Simulation summary

PBE+D3 predicts that the ordered In0.5Ga0.5As0.5Sb0.5 (11-20) surface (space group P3m1) (8.7 Å thick layer) has a valence band maximum below the vacuum level of 4.85 eV.